Calculated properties

We ran LAK on r²SCAN geometries on an O atom (bonded to 1 In, 1 Ga and 1 Zn; 2.68 Å from the defect) at interstitial H (charge +1; as a hydroxyl; nearest metals Zn at 2.3 Å, Zn at 2.5 Å, In at 2.5 Å, In at 2.6 Å and In at 2.8 Å) in InGaZnO4 with an amorphous structure (remark: such values missed their lab check; a learned potential made the glass) and found that its ¹⁷O quadrupolar coupling constant C_Q is 5.02 MHz.
When an O atom (bonded to 2 In and 1 Ga; 2.40 Å from the defect) at an O vacancy holding two H (charge +2; as one H on metal and a hydroxyl; the missing O was bonded to 2 In, 1 Ga and 1 Zn; nearest metals In at 1.6 Å, Ga at 2.4 Å, In at 2.5 Å, Zn at 2.8 Å and In at 3.7 Å) in amorphous In-Ga-Zn oxide (In:Ga:Zn = 4:1:1) is calculated with LAK on r²SCAN geometries (remark: such values missed their lab check; a learned potential made the glass), the ¹⁷O quadrupolar coupling constant C_Q is 5.62 MHz.
When an O atom (bonded to 3 Ga; 2.04 Å from the defect) at interstitial H (charge -1; as a hydroxyl; nearest metals Ga at 2.5 Å, Ga at 2.5 Å, Ga at 2.6 Å, Ga at 2.7 Å and Ga at 2.7 Å) in Ga2O3 with an amorphous structure is calculated with LAK on r²SCAN geometries (remark: such values missed their lab check; a learned potential made the glass; metals trap two of the electrons, and in HSE06 such forms are almost never as stable as charge +1; includes a lasting rearrangement of the glass), the ¹⁷O quadrupolar coupling constant C_Q is 5.15 MHz.
When an O atom (bonded to 4 Zn; 3.68 Å from the defect) at interstitial H (charge +1; as a hydroxyl; nearest metals Zn at 2.4 Å, In at 2.5 Å, Zn at 2.6 Å, In at 2.7 Å and Zn at 2.7 Å) in non-crystalline In-Zn oxide of metal composition In:Zn = 1:1 is calculated with HSE06 on r²SCAN geometries (remark: such values missed their lab check; a learned potential made the glass; includes a lasting rearrangement of the glass), the ¹⁷O quadrupolar coupling constant C_Q is 2.46 MHz.
We ran HSE06 on r²SCAN geometries on an O atom (bonded to 1 In, 1 Ga and 2 Zn at 1.86 to 2.13 Å) in amorphous oxide with a metal composition of In:Ga:Zn = 3:1:1 (defect-free, quenched sample 4) (remark: such values missed their lab check; a learned potential made the glass) and found that its ¹⁷O quadrupolar coupling constant C_Q is -1.79 MHz.
When an O atom (bonded to 4 Zn at 1.91 to 2.15 Å) in amorphous In-Ga-Zn oxide (In:Ga:Zn = 4:2:3) (defect-free, quenched sample 5) is calculated with LAK on r²SCAN geometries (remark: such values missed their lab check; a learned potential made the glass; the sign means little, as η is near 1), the ¹⁷O quadrupolar coupling constant C_Q is -2.22 MHz.
When an O atom (bonded to 2 In and 1 Ga at 1.80 to 2.10 Å) in amorphous oxide with a metal composition of In:Ga:Zn = 2:2:1 (defect-free, quenched sample 2) is calculated with r²SCAN (remark: such values missed their lab check; a learned potential made the glass), the ¹⁷O quadrupolar coupling constant C_Q is 5.21 MHz and the EFG asymmetry parameter η is 0.29.
When an O atom (bonded to 3 In and 1 Ga at 1.88 to 2.25 Å) in amorphous In-Ga-Zn oxide (In:Ga:Zn = 5:1:3) (defect-free, quenched sample 2) is calculated with r²SCAN (remark: such values missed their lab check; a learned potential made the glass), the ¹⁷O quadrupolar coupling constant C_Q is 2.27 MHz and the EFG asymmetry parameter η is 0.44.